Task: estimate the PW91 result for hexagonal diamond Si [P63/mmc].
Answer: energy difference ΔE relative to the diamond-type (A4) structure 11.53 meV per atom

Q: What does PET-OMat-S (machine-learned potential) give for γ′-TaCo3 (-1% [001] uniaxial strain)?
A: The E_strained − E_unstrained is 0.826 meV per atom and the uniaxial stress (tension positive) is -2.152 GPa.

Q: What does WC give for B2 LaMg [Pm-3m]?
A: The computed E_g is 0.00 eV.
Experiment gives it a band gap of 0 eV (a metal, no gap).

Q: What does PET-OMAD-S (machine-learned potential) give for SrCu2Si2 [I4/mmm]?
A: The bulk modulus B_0 is 86 GPa.

Task: estimate the GGA-PBEsol result for VWSi [F-43m].
Answer: bulk modulus B_0 164 GPa

Q: What does PBEsol on HSE06 bands with spin–orbit coupling give for rock salt BaTe [Fm-3m] (-2% (110) biaxial strain)?
A: The electron mobility averaged over all directions at 300 K is 61.78 cm² V⁻¹ s⁻¹, the average electron mobility in the strained plane at 300 K is 62.50 cm² V⁻¹ s⁻¹, the electron drift mobility at 300 K, perpendicular to the strain plane is 60.35 cm² V⁻¹ s⁻¹, the isotropically averaged hole mobility (T = 300 K) is 48.13 cm² V⁻¹ s⁻¹, the mean μ_p within the strained plane at T = 300 K is 53.50 cm² V⁻¹ s⁻¹ and the out-of-plane hole mobility at 300 K (normal to the strain plane) is 37.41 cm² V⁻¹ s⁻¹.

Task: estimate the GGA-PBEsol result for Ru3Mo [Pm-3m].
Answer: bulk modulus B_0 327 GPa

Q: What does GGA-PBEsol give for SnGe4Pb [I-4m2]?
A: The heat of formation is 0.13 eV per atom.